Simulation summary

r2SCAN+rVV10 run on Ra2MgBi2 in Ibam finished: field gradient Vzz (Ra) = -6.75 ×10²¹ V/m², field gradient's asymmetry (Ra) = 0.06, field gradient Vzz (Mg) = -0.115 ×10²¹ V/m², field gradient's asymmetry (Mg) = 0.69, quadrupole coupling size (Mg) = 0.552 MHz, highest NQR line (Mg) = 0.154 MHz
r2SCAN+rVV10 run on Cs3Ba2PaTe6 in C2/m finished: field gradient Vzz (Ba) = 3.59 ×10²¹ V/m², field gradient's asymmetry (Ba) = 0.27, quadrupole coupling size (Ba) = 20.5 MHz, highest NQR line (Ba) = 10.4 MHz, field gradient Vzz (Pa) = 0.96 ×10²¹ V/m², field gradient's asymmetry (Pa) = 0.50
r2SCAN+rVV10 run on Cs2CeSm2S6 in C2/m finished: field gradient Vzz (Cs) = -12.4 ×10²¹ V/m², field gradient's asymmetry (Cs) = 0.07, quadrupole coupling size (Cs) = 1.02 MHz, highest NQR line (Cs) = 0.219 MHz, field gradient Vzz (Ce) = 6.69 ×10²¹ V/m², field gradient's asymmetry (Ce) = 0.08
r2SCAN+rVV10 run on RbInZrBr6 in P-31c finished: field gradient Vzz (Rb) = 1.44 ×10²¹ V/m², field gradient's asymmetry (Rb) = 0.00, quadrupole coupling size (Rb) = 4.65 MHz, highest NQR line (Rb) = 2.33 MHz, field gradient Vzz (In) = 2.18 ×10²¹ V/m², field gradient's asymmetry (In) = 0.00
r²SCAN run on CaRhGa2 in Cmcm finished: field gradient Vzz (Ca) = -2.79 ×10²¹ V/m², field gradient's asymmetry (Ca) = 0.87, quadrupole coupling size (Ca) = 2.76 MHz, highest NQR line (Ca) = 0.543 MHz, field gradient Vzz (Rh) = 5.15 ×10²¹ V/m², field gradient's asymmetry (Rh) = 0.29
r²SCAN run on RbSrSiO3(OH) in P21 finished: field gradient Vzz (Rb) = 5.30 ×10²¹ V/m², field gradient's asymmetry (Rb) = 0.96, quadrupole coupling size (Rb) = 17.1 MHz, highest NQR line (Rb) = 9.78 MHz, field gradient Vzz (Sr) = -7.45 ×10²¹ V/m², field gradient's asymmetry (Sr) = 0.94
r²SCAN run on In4SnBi in Pmmn finished: field gradient Vzz (Sn) = 3.51 ×10²¹ V/m², field gradient's asymmetry (Sn) = 0.52, field gradient Vzz (Bi) = -17.4 ×10²¹ V/m², field gradient's asymmetry (Bi) = 0.62, quadrupole coupling size (Bi) = 178 MHz, highest NQR line (Bi) = 28.7 MHz
r²SCAN run on RbPO2F2 (rubidium difluorophosphate) in Pnma finished: field gradient Vzz (O) = 7.63 ×10²¹ V/m², field gradient's asymmetry (O) = 0.21, quadrupole coupling size (O) = 4.72 MHz, highest NQR line (O) = 1.40 MHz